- rhombohedral GeHgO3 [R-3c, No. 167]: MACE-MPA-0 (machine-learned potential) formation energy per atom -1.07 eV per atom